Simulation summary

Crystal, Space group, Case, observed, Method, Result
La2CrO2Br4, P21, -, -, r²SCAN+U, net magnetic moment 0.00 μB per atom
LaIn3, P63/mmc, -, -, DFT-PBE, volume 27.5 Å³ per atom
Cd4Ni3Co2Se9, C2, -, -, DFT-r2SCAN, formation energy -0.45 eV per atom
MnSb2F12, R-3, -, -, r²SCAN+U, formation energy -2.60 eV per atom
Ni2OsIr3, P4/mmm, no spin, -, DFT-r2SCAN, bulk modulus 325 GPa
V2O5, C2/m, -, "V2O5 (orthorhombic, Pmmn): density = 3.35 g/cm³", r²SCAN+U, density 3.30 g/cm³
BaCa(SO4)2, P-3m1, -, -, DFT-HSE06, computed least direct gap 7.19 eV
NiMn4Fe3O8, R-3, -, -, PBE+U, largest atomic moment 4.27 μB; magnetisation 0.00 T; lead of parallel spins over the best other order -57 meV per magnetic atom
LuBiSe3, C2/m, -, -, DFT-HSE06, computed band gap 1.85 eV
Ca2MgSi6, P-3m1, -, -, DFT-r2SCAN, formation energy -0.22 eV per atom
VNi3Al2, P-3m1, -, -, DFT-r2SCAN, bulk modulus 191 GPa
TlNi2S3, P-3m1, -, -, DFT-PBE, volume 20.2 Å³ per atom
AlOCl, Pca21, -, -, r²SCAN+D4, net magnetic moment 0.00 μB per atom
Ba3SnTeS7, P63, -, -, r²SCANh, computed least direct gap 3.44 eV; computed band gap with spin-orbit coupling 3.36 eV; density 3.96 g/cm³; energy above competing phases -1 meV/atom
Re2Te3S, P-1, -, -, DFT-HSE06, computed least direct gap 1.32 eV
Li16Mn6SeO23, Cm, -, -, r²SCAN+U, computed least direct gap 2.58 eV